Calculated properties

rev-vdW-DF2 predicts that the band of the antisymmetric stretch of H bonded to Mo and Si (mixed with the symmetric stretch of H bonded to Mo and Si; 4 modes per cell) at the reacting site after the step Si2H6 → SiH3* + SiH3* on clean Mo(110) (1.1 nm² cell) (remark: not checked against measurements; the product may have lower forms) has an integrated IR absorption intensity per cell, polarised along the surface normal of 3.7 km/mol.
rev-vdW-DF2 predicts that the band of the antisymmetric Ge-H stretch of GeH3 bonded to Si (4 modes per cell) at the reacting site after the step Ge2H6(g) → GeH3* + GeH3* (at an adatom and the nearest rest atom (bare Si and bare Si)) on clean adatom-bearing Si(111)-2×2 (1.5 nm² cell) (remark: not checked against measurements; the product may have lower forms) has an integrated IR absorption intensity per cell, polarised along the surface normal of 0.7 km/mol.
DFT (PBEsol) gives the band of the O-H stretch of hydrogen-bonded OH bonded to two Hf (the lower in wavenumber of 2 such; one mode per cell) at the reacting site after the step O-H* + O-HfCl3* → (O)2HfCl2* + HCl (earlier: HfCl4 binds at O-H and loses Cl as HCl; one surface proton had also moved) on hydroxylated monoclinic HfO2(001) (bridging OH density 7.6 nm⁻²) (1.1 nm² cell) (remark: not checked against measurements; the product may have lower forms) an integrated IR absorption intensity per cell, polarised along the surface normal of 2.1 km/mol.
rev-vdW-DF2 gives the band of the Mo-N stretch of N bonded to two C and Mo (mixed with the skeletal bend at Mo bonded to four N; the higher in wavenumber of 2 such; one mode per cell) at the reacting site after the step N-H* + Mo(NtBu)2(NMe2)2 → N-Mo(NtBu)2(NMe2)* + HNMe2 on β-Si3N4(0001) with 6.0 NH2/nm² and 6.0 NH/nm² (1.5 nm² cell) (remark: not checked against measurements; the product may have lower forms) an integrated IR absorption intensity per cell, polarised along the surface normal of 0.2 km/mol.
DFT (PBEsol) gives the band of the O-H stretch of hydrogen-bonded OH bonded to two Al (the lower in wavenumber of 2 such; one mode per cell) at the reacting site after the step O-H* + O-HfCl3* → (O)2HfCl2* + HCl (earlier: HfCl4 binds at O-H and loses Cl as HCl) on hydroxylated α-Al2O3(0001) with a bridging OH density of 15.3 nm⁻² (1.4 nm² cell) (remark: not checked against measurements; the product may have lower forms; rough, from few k-points) an in-plane IR intensity per cell (x + y) of 270 km/mol.
DFT (PBEsol) predicts that the band of the antisymmetric Mo-O stretch of O bonded to Mo and Ti (one mode per cell) at the reacting site after the step MoO2Cl* → MoO2* + Cl* (earlier: MoO2Cl2 dissociates at its bond to Cl) on pristine anatase TiO2(101) surface (1.2 nm² cell) (remark: not checked against measurements; the product may have lower forms) has an integrated IR absorption intensity per cell, polarised along the surface normal of 1.1 km/mol.
rev-vdW-DF2 predicts that the band of the skeletal bend at Si bonded to three F and Ir (mixed with the Ir-Si stretch of Si bonded to three F and Ir; the higher in wavenumber of 2 such; one mode per cell) at the reacting site before the step F* + SiF3* → SiF4 (earlier: SiF4 dissociates at its bond to F) on clean Ir(111) (1.0 nm² cell) (remark: not checked against measurements) has an integrated IR absorption intensity per cell, polarised along the surface normal of 52 km/mol.
DFT (PBEsol) gives the band of the skeletal bend at Ge bonded to three Ge and N (mixed with the motion of the slab's own bonds; skeletal bend at N bonded to two C and Ge; one mode per cell) at the reacting site after the step Hf(NMe2)4 → Hf(NMe2)3* + NMe2* on clean (100) face of germanium with p(2×2)-ordered buckled dimers (1.3 nm² cell) (remark: not checked against measurements; another conformer than in r2SCAN+rVV10; the product may have lower forms) an integrated IR absorption intensity per cell, polarised along the surface normal of 0.2 km/mol.